Relaxed structures from a DFT study of an O vacancy near the interface of amorphous HfO2 on amorphous Al2O3

They can include metastable forms and reference structures, such as a clean host or a free molecule. Learned potentials proposed many of the starting structures, and made any amorphous part.

A periodic cell (Al52Hf40O157, charge +1, net moment 1 μB), relaxed in HSE06:
249
Lattice="11 0 0 0 11 0 0 0 23.3476" pbc="T T T"
O 0.75 4.472 0.11
Hf 0.07 6.497 0.202
Hf 1.15 9.425 0.315
Hf 4.653 2.207 0.409
O 2.36 0.103 0.511
O 9.643 3.051 0.501
O 3.873 5.357 0.486
O 7.075 7.191 0.496
Hf 8.137 1.799 0.796
Hf 4.441 9.964 0.987
O 9.985 8.095 1.127
Hf 8.055 8.815 1.064
O 1.491 7.582 1.403
O 4.405 7.733 1.386
O 8.527 10.908 1.38
O 7.527 4.928 1.536
O 0.879 1.859 1.615
O 6.266 9.739 1.675
Hf 5.462 5.694 1.842
O 4.4 1.009 1.976
O 5.045 3.616 1.973
Hf 0.048 3.714 2.105
O 10.307 5.691 2.08
O 0.702 9.867 2.255
O 7.038 1.681 2.643
O 3.283 9.804 2.637
Hf 2.077 0.527 2.691
O 1.706 4.241 2.906
Hf 10.935 7.965 2.997
O 8.345 8.951 3.124
Hf 3.147 7.837 3.217
Hf 7.339 10.731 3.222
Hf 8.432 5.331 3.311
O 4.051 6.055 3.288
O 6.751 6.625 3.292
O 9.547 3.499 3.523
Hf 5.141 2.378 3.579
O 1.499 6.902 3.901
O 3.269 1.609 4.039
O 7.075 3.958 4.133
O 9.5 6.977 4.197
O 8.845 0.479 4.381
O 0.968 0.738 4.381
Hf 2.666 4.97 4.45
O 6.177 9.724 4.54
O 4.449 3.957 4.668
Hf 7.404 7.911 4.782
O 0.1 9.008 4.76
Hf 8.356 2.426 4.905
O 3.67 8.347 5.042
O 6.323 1.725 5.237
Hf 10.478 10.832 5.438
O 1.7 3.433 5.472
O 7.735 6.003 5.644
O 8.846 9.021 5.843
Hf 2.292 1.48 5.875
Hf 6.056 4.579 5.854
O 10.053 1.904 6.112
Hf 10.387 7.539 6.103
Hf 4.792 9.484 6.163
O 4.093 0.455 6.255
O 10.433 5.512 6.344
O 2.323 5.76 6.362
O 7.946 3.488 6.599
O 6.491 8.382 6.611
O 1.267 10.936 6.719
O 4.872 3.368 7.112
Hf 0.881 4.273 7.137
Hf 5.683 1.447 7.344
O 0.921 8.191 7.351
O 7.746 0.825 7.462
Hf 8.591 5.256 7.481
Hf 7.82 9.71 7.542
O 9.885 10.543 7.479
O 1.68 2.432 7.783
O 6.517 5.278 7.833
O 9.22 7.369 7.791
Hf 2.584 7.12 7.864
O 3.693 8.848 7.897
O 5.813 10.411 7.899
Hf 9.495 1.707 8.071
O 10.091 3.781 8.259
Hf 0.677 10.034 8.425
O 1.327 5.609 8.599
O 3.999 1.077 8.843
Hf 5.147 4.306 8.9
O 6.171 2.474 9.099
O 4.105 6.114 9.28
O 10.988 0.844 9.356
O 8.361 9.367 9.415
O 8.614 5.577 9.503
Hf 4.305 10.12 9.479
O 3.227 3.739 9.634
Hf 2.273 1.871 9.678
O 2.176 10.512 9.74
Hf 9.456 7.474 9.882
O 0.04 8.771 9.936
O 8.962 2.255 9.974
O 2.289 7.476 10.039
O 5.775 8.589 10.046
Hf 2.16 5.346 10.389
O 0.858 3.767 10.535
Hf 9.639 4.107 10.509
O 5.78 0.019 10.665
O 5.597 4.111 10.932
Hf 4.511 7.32 10.928
Hf 5.578 1.972 10.963
O 10.62 6.122 11.007
Hf 7.256 9.695 11.098
Hf 10.182 0.933 11.324
O 3.667 1.732 11.337
O 3.65 9.126 11.315
Hf 1.546 9.011 11.444
O 8.418 7.937 11.504
O 1.268 1.491 11.617
O 8.239 0.385 11.774
O 8.267 4.51 12.011
O 3.241 6.036 12.035
O 6.161 6.614 12.039
O 10.181 2.799 12.133
Al 6.55 4.884 12.126
O 10.959 10.18 12.121
Al 0.885 3.223 12.252
Al 2.717 1.269 12.781
O 6.457 2.141 12.763
Al 10.779 6.338 12.767
O 1.135 7.53 12.86
Al 7.526 7.404 12.997
O 6.908 9.152 13.032
O 0.716 4.852 13.068
O 2.11 10.489 13.221
Al 8.098 1.385 13.358
O 2.218 2.947 13.409
O 9.104 6.375 13.561
O 4.226 0.682 13.67
O 9.822 0.8 13.667
Al 2.756 6.643 13.666
O 6.625 4.679 13.881
Al 0.314 10.717 13.888
Al 8.41 4.595 13.981
O 3.552 8.23 14.004
Al 5.61 1.567 14.238
O 8.633 2.86 14.3
Al 3.573 10.047 14.268
O 4.38 5.907 14.49
O 7.019 0.508 14.553
Al 1.529 4.119 14.699
Al 6.843 9.743 14.7
O 6.768 7.347 14.75
O 0.855 1.225 14.895
Al 10.215 2.156 14.916
Al 4.909 7.571 15.032
Al 5.402 4.659 15.133
O 1.951 5.863 15.098
O 10.809 9.668 15.216
O 10.826 3.862 15.314
O 5.176 9.532 15.292
O 5.215 2.865 15.377
O 8.23 9.195 15.645
O 8.428 5.237 15.802
O 3.037 10.803 15.784
Al 8.215 7.319 15.901
O 2.379 3.205 16.009
Al 2.179 1.348 16.052
O 9.989 7.1 16.206
O 9.627 1.23 16.308
Al 10.233 5.207 16.445
Al 9.33 10.431 16.359
Al 0.058 8.476 16.501
O 4.34 7.381 16.693
Al 2.238 6.26 16.836
O 5.848 4.905 16.885
Al 4.351 10.316 16.988
Al 5.491 2.438 17.14
O 5.269 0.768 17.228
O 1.621 7.932 17.161
Al 7.634 4.673 17.331
O 7.236 2.864 17.361
O 0.697 5.522 17.387
O 7.377 7.162 17.495
Al 8.494 1.662 17.553
O 10.354 9.707 17.633
O 8.019 10.981 17.615
O 2.452 1.547 17.757
Al 2.52 3.389 17.793
Al 5.64 7.642 17.823
O 9.563 4.369 17.922
O 3.172 5.194 17.908
O 5.556 9.368 18.023
O 2.983 10.066 18.21
O 4.377 3.175 18.391
Al 4.882 4.994 18.439
Al 2.127 8.663 18.694
Al 6.922 10.221 18.715
O 1.149 3.553 18.954
O 9.13 2.037 19.122
Al 0.123 5.056 19.058
O 7.612 5.117 19.077
Al 2.667 0.502 19.248
O 5.329 6.586 19.169
Al 10.682 10.369 19.242
Al 8.037 6.947 19.264
O 9.763 6.825 19.491
O 7.69 8.829 19.507
O 0.846 0.618 19.553
Al 8.799 3.813 19.57
O 0.672 8.974 19.668
O 3.032 7.899 19.975
O 6.697 0.412 20.079
O 1.108 6.211 20.052
Al 0.978 2.296 20.177
O 5.33 4.418 20.238
O 2.733 1.991 20.274
Al 3.957 3.209 20.377
O 9.434 10.768 20.39
Al 8.262 1.261 20.514
O 10.238 4.198 20.538
Al 0.015 7.544 20.45
O 3.735 10.624 20.558
O 7.814 3.01 20.836
Al 2.692 6.291 20.823
Al 5.766 6.051 20.937
O 7.298 6.948 20.985
Al 3.971 8.879 21.142
Al 5.266 0.273 21.226
O 2.976 4.52 21.155
Al 7.251 8.683 21.208
O 5.042 2.219 21.402
O 5.661 9.352 21.471
Al 6.367 3.438 21.626
O 4.375 6.936 21.691
O 0.446 2.374 21.884
Al 9.504 10.614 22.143
O 0.112 8.051 22.164
O 8.463 1.01 22.294
Al 10.36 3.826 22.331
O 6.417 5.042 22.357
O 8.393 9.266 22.416
O 2.022 6.361 22.538
O 9.457 5.491 22.72
O 3.142 8.876 22.832
O 0.067 10.9 22.847
Al 2.53 4.517 22.928
O 5.086 0.334 22.994
Al 1.294 1.49 23.237
O 2.788 2.743 23.234
O 6.582 2.665 23.289
Al 7.784 5.687 23.264
Al 3.508 7.068 23.32

A periodic cell (Al52Hf40O157), relaxed in HSE06:
249
Lattice="11 0 0 0 11 0 0 0 23.3476" pbc="T T T"
Al 3.304 7.158 0.021
O 0.746 4.512 0.145
Hf 0.038 6.548 0.245
Hf 1.182 9.502 0.342
Hf 4.689 2.288 0.438
O 2.4 0.171 0.523
O 9.666 3.063 0.508
O 3.757 5.45 0.522
O 7.121 7.254 0.611
Hf 8.157 1.83 0.801
Hf 4.507 9.99 0.97
Hf 8.056 8.939 1.083
O 1.726 7.604 1.173
O 10.038 8.216 1.152
O 4.413 7.821 1.331
O 8.575 10.974 1.469
O 7.46 4.972 1.589
O 0.981 1.935 1.677
O 6.306 9.819 1.798
Hf 5.346 5.815 1.854
O 4.391 1.128 1.994
O 5.048 3.745 1.966
O 10.17 5.626 2.011
Hf 0.049 3.761 2.139
O 0.854 9.86 2.343
O 7.043 1.749 2.609
O 3.402 9.92 2.628
Hf 2.345 0.719 2.745
O 1.628 4.4 3.021
Hf 2.877 7.986 3.074
Hf 10.637 8.343 3.148
O 8.433 9.024 3.163
Hf 8.424 5.264 3.335
O 3.874 6.263 3.299
Hf 7.368 10.879 3.377
O 9.524 3.479 3.535
O 6.597 6.45 3.485
Hf 5.295 2.635 3.672
O 1.151 7.19 3.735
O 3.484 1.829 4.125
O 9.423 6.961 4.178
O 7.06 3.944 4.341
O 1.27 0.831 4.436
O 8.965 0.534 4.466
O 4.501 4.253 4.628
Hf 2.595 5.111 4.569
Hf 7.475 7.911 4.74
O 6.343 9.706 4.715
O 3.247 8.515 4.943
Hf 8.391 2.477 5.042
O 10.767 9.142 4.991
O 6.46 1.524 5.133
Hf 10.774 0.1 5.487
O 1.882 3.496 5.554
Hf 5.779 5.499 5.64
O 7.798 5.994 5.702
O 5.75 7.51 5.861
Hf 4.659 9.248 6.031
O 4.172 0.224 6.084
Hf 2.64 1.615 6.083
O 10.185 5.137 6.149
O 1.509 6.075 6.088
Hf 10.647 7.198 6.087
O 10.273 2.039 6.155
O 8.543 8.618 6.229
O 1.414 0.025 6.829
O 4.333 2.772 6.927
O 8.162 3.201 6.877
Hf 0.728 4.158 7.07
Hf 5.643 1.223 7.194
O 0.976 8.212 7.337
O 9.917 10.62 7.421
O 7.74 0.841 7.496
O 6.344 5.009 7.52
Hf 8.502 5.128 7.468
Hf 7.943 9.85 7.595
O 5.901 10.111 7.678
O 1.627 2.431 7.835
Hf 2.619 6.946 7.752
O 9.632 6.966 7.837
O 3.735 8.689 7.867
Hf 9.446 1.81 8.067
O 10.108 3.81 8.404
Hf 0.667 9.943 8.374
Hf 4.825 4.094 8.512
O 1.469 5.401 8.477
O 3.888 0.799 8.678
O 5.97 2.407 8.872
O 4.1 5.936 9.289
O 0.016 0.825 9.37
O 8.403 9.243 9.383
Hf 4.305 9.947 9.443
O 8.429 5.497 9.512
Hf 2.223 1.663 9.627
O 3.199 3.528 9.679
O 2.143 10.351 9.752
Hf 9.452 7.344 9.862
O 0.022 8.687 9.927
O 8.888 2.195 9.978
O 2.278 7.324 9.998
O 5.792 8.473 10.03
Hf 2.208 5.229 10.34
O 5.878 10.979 10.412
Hf 9.596 4.064 10.519
O 0.803 3.788 10.573
Hf 5.571 1.955 10.821
O 5.61 4.023 10.784
Hf 4.528 7.162 10.886
O 10.535 6.052 11.018
Hf 7.254 9.616 11.071
O 3.704 1.507 11.249
Hf 10.199 0.853 11.292
O 3.657 8.989 11.261
Hf 1.537 8.906 11.378
O 8.386 7.873 11.492
O 1.281 1.45 11.596
O 8.265 0.277 11.758
O 8.247 4.447 12.031
Al 6.516 4.768 12.045
O 3.231 5.945 12.036
O 6.143 6.512 12.027
O 10.162 2.708 12.11
O 10.984 10.122 12.11
Al 0.865 3.173 12.24
Al 2.738 1.213 12.735
O 6.459 2.074 12.657
Al 10.75 6.273 12.774
O 1.121 7.447 12.838
Al 7.492 7.331 12.971
O 6.849 9.095 13
O 0.644 4.774 13.108
O 2.123 10.46 13.222
Al 8.113 1.337 13.304
O 2.231 2.905 13.371
O 9.072 6.328 13.563
Al 2.746 6.607 13.646
O 4.237 0.651 13.654
O 9.819 0.74 13.675
O 6.577 4.597 13.838
Al 0.327 10.674 13.876
Al 8.364 4.545 13.958
O 3.535 8.2 14.007
Al 5.624 1.558 14.162
O 8.621 2.811 14.278
Al 3.575 10.024 14.267
O 7.012 0.48 14.503
O 4.369 5.875 14.495
Al 1.51 4.082 14.684
O 6.751 7.303 14.738
Al 6.828 9.717 14.661
O 0.851 1.197 14.895
Al 10.204 2.113 14.908
Al 4.894 7.54 15.025
Al 5.388 4.617 15.118
O 1.942 5.831 15.08
O 10.808 9.635 15.213
O 10.819 3.804 15.344
O 5.174 9.507 15.289
O 5.226 2.808 15.37
O 8.214 9.178 15.62
O 8.411 5.195 15.794
O 3.061 10.81 15.782
Al 8.196 7.298 15.887
Al 2.181 1.342 16.04
O 2.392 3.192 15.992
O 9.966 7.074 16.206
O 9.625 1.208 16.315
Al 9.315 10.411 16.348
Al 10.226 5.175 16.433
Al 0.041 8.45 16.502
O 4.314 7.356 16.687
Al 2.247 6.248 16.815
O 5.839 4.881 16.873
Al 4.339 10.314 16.999
Al 5.497 2.41 17.143
O 1.609 7.916 17.152
O 5.289 0.739 17.326
Al 7.622 4.66 17.328
O 7.239 2.85 17.358
O 0.703 5.498 17.355
O 7.353 7.164 17.485
Al 8.497 1.65 17.559
O 10.343 9.697 17.63
O 8.007 10.972 17.608
O 2.47 1.547 17.748
Al 2.528 3.385 17.782
Al 5.615 7.631 17.815
O 9.574 4.374 17.937
O 3.176 5.178 17.895
O 5.522 9.349 18.025
O 2.954 10.069 18.202
O 4.396 3.173 18.403
Al 4.888 4.988 18.441
Al 2.107 8.657 18.684
Al 6.867 10.255 18.698
O 1.16 3.542 18.952
Al 0.143 5.041 19.032
O 9.118 2.048 19.129
O 7.607 5.123 19.067
Al 2.679 0.507 19.246
O 5.312 6.585 19.17
Al 10.687 10.376 19.234
Al 8.001 6.968 19.268
O 9.72 6.872 19.513
O 7.643 8.862 19.502
O 0.852 0.63 19.559
Al 8.807 3.835 19.58
O 0.667 8.983 19.671
O 1.11 6.249 19.966
O 3.044 7.923 19.95
O 6.697 0.428 20.093
Al 0.999 2.304 20.199
O 2.751 1.995 20.278
O 5.344 4.442 20.263
Al 3.971 3.22 20.383
O 9.443 10.782 20.389
Al 8.257 1.279 20.527
O 10.255 4.219 20.544
Al 10.999 7.551 20.456
O 3.772 10.646 20.538
Al 2.683 6.313 20.784
O 7.828 3.039 20.856
Al 5.717 6.094 20.976
O 7.254 6.987 20.992
O 2.978 4.537 21.124
Al 3.971 8.892 21.143
Al 7.239 8.723 21.207
Al 5.274 0.311 21.251
O 5.061 2.252 21.418
O 5.654 9.379 21.536
Al 6.378 3.494 21.639
O 4.316 6.971 21.713
O 0.481 2.415 21.91
Al 9.53 10.63 22.133
O 0.058 8.076 22.167
O 8.469 1.014 22.304
Al 10.369 3.869 22.35
O 6.394 5.102 22.4
O 1.935 6.351 22.433
O 8.375 9.313 22.433
O 9.434 5.529 22.726
O 3.113 8.968 22.785
Al 2.503 4.57 22.898
O 0.062 10.945 22.888
O 5.159 0.398 23.027
O 2.823 2.809 23.235
Al 1.345 1.566 23.286
O 6.614 2.728 23.297
Al 7.77 5.723 23.335

A periodic cell (Al52Hf40O157), relaxed in HSE06:
249
Lattice="11 0 0 0 11 0 0 0 23.3476" pbc="T T T"
O 0.732 4.519 0.159
Hf 0.031 6.549 0.234
Hf 1.125 9.474 0.344
Hf 4.649 2.216 0.419
O 2.317 0.144 0.526
O 9.617 3.075 0.538
O 3.87 5.392 0.516
O 7.007 7.219 0.495
Hf 8.124 1.782 0.802
O 9.914 8.156 1.045
Hf 7.974 8.875 1.031
Hf 4.44 9.992 1.064
O 8.528 10.903 1.35
O 4.346 7.757 1.446
O 1.395 7.64 1.46
O 7.444 4.974 1.585
O 0.882 1.945 1.65
O 6.262 9.785 1.757
Hf 5.396 5.737 1.929
O 4.334 1.012 1.974
O 5.011 3.614 1.982
O 10.207 5.75 2.094
Hf 0.025 3.795 2.155
O 0.607 9.948 2.271
O 6.949 1.593 2.55
Hf 2.054 0.585 2.723
O 3.19 9.812 2.65
Hf 10.677 8.157 2.983
O 1.634 4.335 3.054
O 8.47 8.953 3.07
Hf 2.961 7.865 3.236
O 3.922 6.1 3.338
O 6.696 6.69 3.342
Hf 8.366 5.351 3.361
Hf 7.42 10.744 3.374
Hf 5.186 2.339 3.563
O 9.527 3.585 3.556
O 1.213 7.104 3.972
O 9.057 0.704 4.117
O 3.3 1.599 4.065
O 7.008 3.91 4.132
O 9.446 6.996 4.304
O 0.992 0.74 4.418
O 6.097 9.587 4.449
O 4.494 3.927 4.637
Hf 2.727 4.915 4.591
Hf 7.523 7.944 4.817
Hf 8.383 2.474 4.922
O 10.935 9.017 4.868
O 6.468 1.49 5.118
O 3.516 8.354 5.065
Hf 10.397 10.848 5.457
O 1.852 3.375 5.601
O 7.626 5.967 5.599
O 8.518 9.657 5.581
Hf 2.347 1.379 5.908
Hf 5.988 4.637 5.892
Hf 0.067 7.157 5.896
O 1.797 5.952 6.136
Hf 4.819 9.395 6.11
O 4.142 0.36 6.225
O 10.027 1.91 6.176
O 10.357 5.218 6.218
O 7.864 3.501 6.585
O 6.568 8.308 6.597
O 1.275 10.871 6.703
O 4.96 3.235 7.028
Hf 0.827 4.146 7.175
Hf 5.738 1.376 7.349
Hf 8.605 5.294 7.406
O 1.119 8.134 7.352
Hf 7.832 9.729 7.485
O 9.911 10.489 7.506
O 7.774 0.828 7.564
O 9.438 7.303 7.568
O 1.625 2.311 7.82
O 6.529 5.262 7.846
Hf 2.826 6.952 7.787
O 3.809 8.738 7.907
O 5.846 10.339 7.851
Hf 9.549 1.639 8.145
O 10.087 3.731 8.307
Hf 0.716 9.903 8.362
O 1.504 5.484 8.516
O 4.02 1.003 8.803
Hf 5.11 4.269 8.829
O 6.16 2.443 9.075
O 0.005 0.754 9.401
O 8.653 5.581 9.434
O 4.149 6.053 9.384
O 8.394 9.259 9.361
Hf 4.342 10.049 9.461
O 3.246 3.64 9.645
Hf 2.29 1.772 9.676
O 2.203 10.433 9.697
Hf 9.487 7.449 9.767
O 0.082 8.7 9.925
O 8.977 2.214 10.01
O 2.345 7.402 10.078
O 5.793 8.537 10.073
Hf 2.214 5.301 10.389
O 0.865 3.754 10.532
Hf 9.653 4.096 10.494
O 5.853 10.988 10.591
Hf 5.593 1.939 10.932
O 5.611 4.07 10.901
O 10.636 6.084 10.969
Hf 4.517 7.29 10.983
Hf 7.308 9.635 11.053
Hf 10.211 0.899 11.334
O 3.697 1.625 11.327
O 3.668 9.117 11.323
Hf 1.57 8.964 11.412
O 8.46 7.875 11.45
O 1.295 1.465 11.621
O 8.275 0.325 11.771
O 8.272 4.49 11.991
O 10.202 2.778 12.138
Al 6.55 4.841 12.104
O 3.262 5.965 12.073
O 6.181 6.574 12.054
O 10.989 10.14 12.122
Al 0.903 3.203 12.242
O 6.48 2.101 12.741
Al 10.791 6.311 12.726
Al 2.738 1.238 12.784
O 1.151 7.495 12.851
Al 7.57 7.365 12.955
O 6.96 9.112 13.001
O 0.723 4.827 13.072
O 2.13 10.472 13.241
Al 8.118 1.345 13.338
O 2.24 2.927 13.403
O 9.122 6.343 13.545
O 4.245 0.663 13.684
O 9.84 0.768 13.672
Al 2.751 6.617 13.669
O 6.629 4.634 13.869
Al 0.337 10.686 13.885
Al 8.416 4.567 13.962
O 3.565 8.202 13.995
Al 5.638 1.544 14.222
O 8.643 2.831 14.286
Al 3.592 10.027 14.273
O 7.038 0.472 14.538
O 4.389 5.877 14.507
Al 1.534 4.103 14.693
O 6.782 7.335 14.736
Al 6.859 9.701 14.669
O 0.867 1.209 14.896
Al 10.227 2.137 14.905
Al 4.921 7.543 15.024
Al 5.413 4.626 15.128
O 1.952 5.847 15.106
O 10.819 9.653 15.222
O 10.833 3.844 15.322
O 5.192 9.511 15.275
O 5.237 2.827 15.383
O 8.236 9.182 15.648
O 8.43 5.218 15.794
O 3.057 10.796 15.794
Al 8.215 7.308 15.893
O 2.386 3.196 16.011
Al 2.186 1.34 16.053
O 9.985 7.089 16.211
O 9.641 1.227 16.309
Al 10.235 5.194 16.443
Al 9.328 10.428 16.354
Al 0.052 8.467 16.512
O 4.331 7.37 16.684
Al 2.238 6.256 16.84
O 5.845 4.889 16.883
Al 4.345 10.312 17.005
Al 5.498 2.421 17.153
O 1.619 7.929 17.173
O 5.285 0.748 17.287
Al 7.631 4.674 17.33
O 7.243 2.86 17.368
O 0.692 5.524 17.394
O 7.368 7.146 17.483
Al 8.512 1.668 17.553
O 10.349 9.71 17.636
O 8.018 10.992 17.606
O 2.44 1.543 17.762
Al 2.511 3.384 17.799
Al 5.631 7.628 17.814
O 9.559 4.372 17.928
O 3.163 5.184 17.912
O 5.54 9.351 18.016
O 2.972 10.073 18.227
O 4.372 3.166 18.388
Al 4.873 4.981 18.439
Al 2.118 8.667 18.706
Al 6.891 10.246 18.689
O 1.134 3.56 18.963
O 9.144 2.039 19.125
Al 0.113 5.067 19.068
O 7.604 5.122 19.075
O 5.307 6.58 19.161
Al 10.67 10.378 19.247
Al 2.65 0.514 19.264
Al 8.031 6.956 19.252
O 9.759 6.832 19.488
O 7.681 8.85 19.468
O 0.83 0.632 19.573
Al 8.79 3.818 19.574
O 0.658 8.982 19.668
O 3.015 7.917 20.001
O 6.679 0.418 20.075
O 1.1 6.219 20.07
Al 0.954 2.314 20.2
O 5.302 4.425 20.241
O 2.711 2.014 20.282
Al 3.933 3.227 20.407
O 9.421 10.771 20.393
Al 8.248 1.263 20.504
Al 0.004 7.555 20.458
O 10.217 4.211 20.559
O 3.709 10.65 20.576
O 7.779 3.003 20.803
Al 5.758 6.061 20.932
Al 2.678 6.313 20.856
O 7.276 6.977 20.952
Al 5.253 0.281 21.239
O 2.959 4.543 21.189
Al 7.23 8.708 21.163
Al 3.947 8.908 21.165
O 5.021 2.227 21.419
O 5.643 9.369 21.442
Al 6.359 3.443 21.632
O 4.371 6.949 21.702
O 0.438 2.416 21.914
O 0.108 8.07 22.161
Al 9.479 10.625 22.151
O 8.45 1.032 22.282
O 6.432 5.054 22.33
Al 10.334 3.859 22.372
O 8.346 9.291 22.387
O 2.018 6.398 22.578
O 9.42 5.513 22.753
O 3.143 8.904 22.861
O 0.039 10.925 22.851
O 5.079 0.325 23.013
Al 2.517 4.556 22.964
Al 1.282 1.546 23.275
O 6.575 2.681 23.287
O 2.785 2.782 23.256
Al 7.741 5.706 23.312
Al 3.524 7.101 23.332

A periodic cell (Al52Hf40O157, charge -1, net moment 1 μB), relaxed in HSE06:
249
Lattice="11 0 0 0 11 0 0 0 23.3476" pbc="T T T"
O 0.745 4.51 0.134
Hf 0.028 6.548 0.2
Hf 4.69 2.292 0.433
Hf 1.285 9.431 0.424
O 9.683 3.052 0.52
O 3.758 5.441 0.495
O 2.466 0.161 0.648
O 7.158 7.261 0.57
Hf 8.176 1.827 0.827
Hf 4.39 9.98 1.017
O 10.089 8.258 1.147
Hf 8.045 8.946 1.085
O 1.714 7.467 1.151
O 4.392 7.836 1.31
O 8.598 10.979 1.495
O 7.461 4.97 1.591
O 0.982 1.926 1.707
O 6.302 9.835 1.767
Hf 5.269 5.84 1.903
O 5.057 3.787 1.952
O 10.17 5.66 2.022
O 4.434 1.255 2.058
Hf 0.05 3.763 2.128
O 1.042 9.657 2.481
O 7.088 1.774 2.656
Hf 2.427 0.76 2.819
O 3.61 10.065 2.892
O 1.636 4.377 3.006
Hf 2.801 8.144 2.979
Hf 10.642 8.204 3.147
O 8.409 8.992 3.158
Hf 8.398 5.256 3.325
O 3.81 6.346 3.262
Hf 7.337 10.86 3.349
O 9.515 3.48 3.524
O 6.581 6.46 3.492
Hf 5.285 2.694 3.67
O 1.168 7.085 3.746
O 3.477 1.913 4.175
O 9.39 6.935 4.214
O 7.05 3.959 4.346
O 8.934 0.503 4.476
O 1.265 0.846 4.455
Hf 2.525 5.25 4.509
O 4.473 4.348 4.585
Hf 7.446 7.916 4.748
O 6.324 9.715 4.721
Hf 8.372 2.46 5.015
O 3.177 8.483 4.957
O 10.759 9.103 4.97
O 6.419 1.561 5.158
Hf 10.759 0.072 5.469
O 1.869 3.576 5.554
Hf 5.736 5.528 5.669
O 7.751 6.02 5.746
O 5.705 7.533 5.862
Hf 4.589 9.272 5.976
O 4.121 0.254 6.096
Hf 2.602 1.678 6.088
O 10.245 2.017 6.13
O 1.471 6.117 6.126
Hf 10.611 7.226 6.116
O 10.159 5.16 6.161
O 8.526 8.629 6.235
O 1.385 0.05 6.84
O 4.307 2.807 6.928
O 8.158 3.207 6.858
Hf 0.724 4.212 7.066
Hf 5.618 1.243 7.173
O 0.943 8.238 7.363
O 9.893 10.624 7.415
O 7.717 0.854 7.497
O 6.325 5.012 7.547
Hf 8.476 5.13 7.472
Hf 7.906 9.863 7.591
O 5.865 10.136 7.674
O 1.603 2.47 7.839
Hf 2.604 6.974 7.756
O 9.599 6.98 7.857
O 3.708 8.716 7.857
Hf 9.43 1.824 8.04
O 10.094 3.818 8.4
Hf 0.646 9.97 8.377
Hf 4.796 4.112 8.511
O 1.448 5.437 8.501
O 3.861 0.828 8.692
O 5.945 2.421 8.865
O 4.076 5.955 9.3
O 0.005 0.844 9.368
O 8.382 9.256 9.381
Hf 4.29 9.967 9.423
O 8.418 5.5 9.524
Hf 2.202 1.687 9.628
O 3.179 3.549 9.696
O 2.127 10.363 9.76
Hf 9.445 7.357 9.868
O 0.005 8.703 9.94
O 8.877 2.2 9.971
O 2.271 7.349 10.024
O 5.778 8.483 10.023
Hf 2.186 5.247 10.353
O 5.865 10.991 10.412
Hf 9.586 4.064 10.505
O 0.789 3.787 10.571
Hf 5.553 1.968 10.809
O 5.598 4.034 10.788
Hf 4.51 7.184 10.888
O 10.539 6.061 11.015
Hf 7.236 9.624 11.065
Hf 10.185 0.858 11.283
O 3.688 1.525 11.254
O 3.655 9.014 11.265
Hf 1.533 8.924 11.377
O 8.376 7.885 11.495
O 1.265 1.452 11.599
O 8.255 0.28 11.757
O 8.242 4.453 12.028
Al 6.511 4.784 12.037
O 3.227 5.953 12.046
O 6.134 6.526 12.026
O 10.146 2.709 12.109
O 10.97 10.131 12.114
Al 0.849 3.174 12.238
O 6.449 2.075 12.65
Al 2.725 1.216 12.732
Al 10.748 6.279 12.771
O 1.117 7.454 12.847
Al 7.484 7.34 12.97
O 6.839 9.102 13.001
O 0.637 4.777 13.102
O 2.115 10.459 13.215
Al 8.103 1.342 13.298
O 2.218 2.906 13.368
O 9.069 6.335 13.559
O 4.224 0.656 13.656
O 9.805 0.74 13.68
Al 2.741 6.614 13.65
O 6.575 4.61 13.83
Al 8.361 4.547 13.946
Al 0.316 10.675 13.872
O 3.536 8.203 14.009
Al 5.616 1.561 14.155
O 8.611 2.813 14.277
Al 3.568 10.025 14.259
O 7.006 0.487 14.499
O 4.368 5.884 14.507
Al 1.507 4.072 14.679
O 6.755 7.305 14.737
Al 6.831 9.725 14.661
O 0.846 1.191 14.892
Al 10.193 2.107 14.906
Al 4.899 7.547 15.029
Al 5.394 4.627 15.115
O 1.939 5.819 15.074
O 10.807 9.632 15.212
O 10.815 3.795 15.33
O 5.177 9.511 15.287
O 5.226 2.822 15.353
O 8.217 9.178 15.616
O 8.411 5.191 15.787
O 3.05 10.789 15.776
Al 8.202 7.293 15.882
Al 2.181 1.326 16.035
O 2.386 3.179 15.988
O 9.973 7.067 16.197
O 9.621 1.203 16.316
Al 10.218 5.158 16.423
Al 9.32 10.405 16.353
Al 0.045 8.444 16.497
O 4.345 7.379 16.694
Al 2.224 6.221 16.811
O 5.856 4.874 16.869
Al 4.359 10.297 16.985
Al 5.498 2.41 17.122
O 1.614 7.896 17.133
O 5.275 0.744 17.267
Al 7.638 4.635 17.327
O 0.693 5.469 17.344
O 7.24 2.832 17.357
O 7.376 7.164 17.487
Al 8.501 1.637 17.571
O 10.354 9.691 17.631
O 8.016 10.958 17.617
O 2.475 1.53 17.74
Al 2.535 3.365 17.78
Al 5.642 7.637 17.822
O 9.566 4.329 17.912
O 3.184 5.17 17.876
O 5.562 9.358 18.038
O 2.975 10.05 18.184
O 4.399 3.165 18.383
Al 4.897 4.981 18.431
Al 2.136 8.634 18.662
Al 6.919 10.224 18.738
O 1.166 3.522 18.948
Al 0.145 5.026 19.028
O 9.134 2.022 19.137
O 7.628 5.104 19.065
Al 2.707 0.488 19.238
O 5.341 6.57 19.159
Al 10.719 10.357 19.242
Al 8.033 6.944 19.264
O 9.761 6.808 19.457
O 7.718 8.842 19.516
O 0.884 0.61 19.56
Al 8.822 3.81 19.581
O 0.693 8.953 19.647
O 1.149 6.231 19.917
O 3.088 7.894 19.906
O 6.743 0.408 20.118
Al 1.027 2.286 20.207
O 5.366 4.422 20.238
O 2.778 1.98 20.263
Al 3.999 3.2 20.373
Al 0.022 7.513 20.417
O 9.505 10.769 20.424
O 10.27 4.209 20.534
O 3.804 10.631 20.51
Al 8.306 1.251 20.56
Al 2.714 6.292 20.754
O 7.862 3.015 20.87
Al 5.746 6.072 20.964
O 7.284 6.97 20.979
O 3 4.513 21.104
Al 4.002 8.869 21.112
Al 7.287 8.706 21.225
Al 5.292 0.283 21.268
O 5.092 2.232 21.398
O 5.689 9.364 21.49
Al 6.404 3.466 21.636
O 4.341 6.946 21.688
O 0.493 2.399 21.912
O 0.003 8.015 22.114
Al 9.623 10.619 22.179
O 8.548 1.008 22.334
Al 10.373 3.848 22.348
O 6.412 5.074 22.376
O 1.942 6.33 22.379
O 8.412 9.331 22.443
O 9.419 5.478 22.723
O 3.097 8.932 22.699
Al 2.5 4.554 22.878
O 0.167 10.952 22.943
O 5.09 0.381 23.038
O 2.819 2.79 23.228
Al 1.331 1.511 23.324
O 6.628 2.695 23.296
Al 7.763 5.702 23.34
Al 3.299 7.14 23.338
